First-principles data

According to r²SCAN, tetragonal Cu$_{2}$BiAlSe$_{4}$ (I$\bar{4}$2m, tetragonal) has a conduction-band effective mass of 0.66 m0. At the r²SCAN level, BaHfAsPO8 (Cm) (+0.8% biaxial strain in the (100) plane) shows a cell volume per atom of 15 Å³ per atom. At the rev-vdW-DF2 level, Hf3VS8 (R-3m) (remark: doubtful) shows a net spin moment of 0.1 μB per atom. According to HSE06+D3, HfPt2S2Se4 (P3m1) (at 1 GPa) has a lattice constant a of 3.655 Å, a unit cell dimension c of 16.37 Å, a ρ of 8.318 g cm⁻³, a mean distance to the closest neighbouring atom of 2.493 Å, a d$_{min}$(S–first shell) of 2.411 Å and a distance from S to its farthest first-shell neighbor of 2.523 Å.